crystal; space group; case; method; remark; A_iso(⁶⁹Ga) [MHz]; ⁶⁹Ga anisotropic hyperfine parameter b (A∥ = a + 2b) [MHz]
wurtzite GaN; P63mc; interstitial Fe, charge +3, spin 5/2, about C3v symmetry, nucleus: Ga with 4 N at 1.88 to 2.06 Å and 1 Fe at 2.54 Å, 2.54 Å from the atom with the most spin, mean of 3 alike; r2SCAN on HSE06 geometries; "the isotropic part lacks core polarization; in a test radical the isotropic part was over 25% off the all-electron value"; -8.31; -0.54